First-principles data

Tl2IBr (P4/mmm) / r2SCAN+rVV10 / quadrupole coupling size (Br) 0.619 MHz / highest NQR line (Br) 0.310 MHz
SrMg₄Ga intermetallic (Cmcm, #63) / r²SCAN / quadrupole coupling size (Ga) 9.72 MHz / highest NQR line (Ga) 5.01 MHz
HfVW intermetallic (Imma, #74) / r²SCAN / quadrupole coupling size (V) 2.15 MHz / highest NQR line (V) 0.461 MHz / field gradient Vzz (W) 9.41 ×10²¹ V/m² / field gradient's asymmetry (W) 0.21
Mg₂PdGa₆ intermetallic (C2/m, #12) / r²SCAN / quadrupole coupling size (Pd) 37.2 MHz / highest NQR line (Pd) 11.1 MHz
MnSb2O4 (P42/mbc) / r2SCAN+U / quadrupole coupling size (Sb) 501 MHz / highest NQR line (Sb) 150 MHz
CrPd₅Sb (chromium palladium antimonide) (P4/mmm, #123) / r²SCAN / quadrupole coupling size (Sb) 54.9 MHz / highest NQR line (Sb) 16.5 MHz
Cu2Al2SeS3 (C2) / r²SCAN / quadrupole coupling size (Al) 1.04 MHz / highest NQR line (Al) 0.283 MHz / field gradient Vzz (Se) -9.53 ×10²¹ V/m² / field gradient's asymmetry (Se) 0.81
Ba₂CrO₅ (barium chromium oxide) (I4mm, #107) / r²SCAN / quadrupole coupling size (Cr) 21.8 MHz / highest NQR line (Cr) 10.9 MHz
CuNiS₄Sb (Imma, #74) / r²SCAN / quadrupole coupling size (Ni) 8.94 MHz / highest NQR line (Ni) 4.49 MHz / field gradient Vzz (Sb) -9.64 ×10²¹ V/m² / field gradient's asymmetry (Sb) 0.24 / quadrupole coupling size (Sb) 127 MHz / highest NQR line (Sb) 37.6 MHz
Hf₂ZrSnN (hafnium zirconium tin nitride) (Cmcm, #63) / r²SCAN / quadrupole coupling size (N) 0.433 MHz / highest NQR line (N) 0.425 MHz
Ca₂CoF₆ (calcium cobalt fluoride) (P2₁/c, #14) / r2SCAN+U / quadrupole coupling size (Co) 105 MHz / highest NQR line (Co) 21.4 MHz
LiMg₆ScO₈ (lithium magnesium scandium oxide) (P4/mmm, #123) / r²SCAN / quadrupole coupling size (Sc) 8.14 MHz / highest NQR line (Sc) 1.74 MHz
AgBr₅SbTl (C2/c, #15) / r2SCAN+rVV10 / quadrupole coupling size (Sb) 76.4 MHz / highest NQR line (Sb) 20.4 MHz
ScNi4As2 (P42/mnm) / r²SCAN / quadrupole coupling size (Ni) 4.80 MHz / highest NQR line (Ni) 2.41 MHz / field gradient Vzz (As) 4.43 ×10²¹ V/m² / field gradient's asymmetry (As) 0.17 / quadrupole coupling size (As) 33.3 MHz / highest NQR line (As) 16.7 MHz
CaTi₂Rh₂ intermetallic (I4/mmm, #139) / r²SCAN / quadrupole coupling size (Ti) 20.4 MHz / highest NQR line (Ti) 4.36 MHz / field gradient Vzz (Rh) -12.3 ×10²¹ V/m² / field gradient's asymmetry (Rh) 0.00
KPuTiO₆ (potassium plutonium titanium oxide) (P3̄1c, #163) / r2SCAN+U / quadrupole coupling size (Ti) 4.00 MHz / highest NQR line (Ti) 0.858 MHz / field gradient Vzz (O) 4.43 ×10²¹ V/m² / field gradient's asymmetry (O) 0.46 / quadrupole coupling size (O) 2.74 MHz / highest NQR line (O) 0.792 MHz